{"compound": "In2GaAsSb2", "space_group": "P3m1, no. 156", "system": "[1-100] axis strained uniaxially by +2%", "method": "r²SCAN", "energy difference ΔE with respect to the unstrained lattice [meV/atom]": 2.351, "uniaxial tensile stress (negative in compression) [GPa]": 1.331}
{"compound": "Cs5ClBr4", "space_group": "I4/m, no. 87", "system": "shear strain of +1.5% between the [100] and [001] directions", "method": "PET-OMat-S (machine-learned potential)", "energy difference ΔE with respect to the unstrained lattice [meV/atom]": 0.117, "shear stress τ [GPa]": 0.051}
{"compound": "MgZnSi2N4", "space_group": "Pc, no. 7", "system": "[010] axis strained uniaxially by -1.2%", "method": "PET-OMat-S (machine-learned potential)", "energy difference ΔE with respect to the unstrained lattice [meV/atom]": 1.319, "uniaxial tensile stress (negative in compression) [GPa]": -3.246}
{"compound": "WMoO6", "space_group": "P21", "system": "+2.25% shear strain between [100] and [010]", "method": "WC", "energy difference ΔE with respect to the unstrained lattice [meV/atom]": 1.167, "shear stress τ [GPa]": 1.252}